SG4 gives the (110) face of NiAlGe (No. 216) (7.9 Å thin film) a workfunction of 4.69 eV.
r²SCAN+SOC predicts that the (100) face of LaPtRhGe2 (No. 129) (4.3 Å thin film) has a workfunction of 3.90 eV.
r²SCAN predicts that the (010) surface of TiRh2 (Pnma) (8.2 Å film) has a workfunction of 4.42 eV.
r²SCAN gives the (110) face of GaAlGe (No. 216) (6.6 Å thin film) a workfunction of 4.35 eV.
PBEsol gives In(Ge) (next to 2 S and 4 Se) in a sheet of Sn2Ge2S3Se5 (sublattice concentration 1/4) (remark: doubtful) a workfunction of 6.07 eV.
HSE06 gives the (11-20) face of Pt3Ni (No. 166) (6.8 Å thin film) a workfunction of 4.79 eV.
optB86b-vdW gives a (101)-oriented film of HfPt2 (~13 Å thick ({301} of the parent tetragonal lattice), outermost Pt replaced by Pd) a workfunction of 4.68 eV.
PBEsol+D4 gives a nanosheet of NpSe3 (No. 11) (number of layers: 1) a workfunction of 5.37 eV.
HSE06 gives the (110) surface of La2AuGe (Fm-3m) (5.3 Å film) a workfunction of 2.86 eV.
HSE06 gives the (0001) face of Mg2In7 (No. 162) (7.3 Å thin film) (remark: doubtful: the k-mesh, or the interpolation on it, may be too coarse) a workfunction of 4.22 eV.
SOGGA gives neutral V(Sn) in a sheet of NbSn2S6 (cell size N_atoms = 36) a workfunction of 6.40 eV.
PBEsol predicts that the (100) face of Rh2ZnIn2 (No. 127) (9.8 Å thin film) has a workfunction of 4.35 eV.
PBEsol predicts that the (11-20) face of CaYPt4In2 (No. 187) (11.3 Å thin film) has a workfunction of 4.01 eV.
vdW-DF-cx gives the (10-11) surface of Hf2S (P63/mmc) (11.2 Å film) a workfunction of 3.77 eV.
r²SCAN predicts that a (100)-oriented film of Sr2Pd2Ga (thickness t ≈ 10 Å (ordered-cell indices), Eu substitution at the outermost Sr sites) has a workfunction of 2.82 eV.
PBEsol predicts that a (001)-oriented film of Y5Ir2 (ca. 7 Å thick, outermost iridium exchanged for copper) has a workfunction of 3.27 eV.
vdW-DF3-opt1 gives the (11-20) face of Ti4SiC2As (No. 187) (7.7 Å thin film) a workfunction of 4.04 eV.
BEEF-vdW gives the (10-10) face of Zr3NiCu2Al3 (No. 189) (22.5 Å thin film) a workfunction of 3.57 eV.
HSE06 gives the (100) face of V5Si (No. 65) (8.1 Å thin film) a workfunction of 4.91 eV.
r²SCAN+SOC gives the (100) face of LaCu2GaSn (No. 129) (6.6 Å thin film) (remark: doubtful: the cells may differ in a second way, such as a distortion that only some of them made, so their differences needn't come from the stated change) a workfunction of 3.84 eV.
r²SCAN gives Bi(Te) (next to 1 Ti and 2 Zr) in a sheet of ordered Zr0.75Ti0.25Te2 (sublattice concentration 1/24) a workfunction of 5.12 eV.
EV93 predicts that O(P) in a sheet of phosphorus (P) (sublattice concentration 1/48) (remark: doubtful) has a workfunction of 4.47 eV.
HSE06 predicts that the (10-10) face of CaCu2Al (No. 194) (7.3 Å thin film) has a workfunction of 3.05 eV.
BEEF-vdW predicts that the (11-20) face of TiHf2NbC4 (No. 160) (8.0 Å thin film) has a workfunction of 3.92 eV.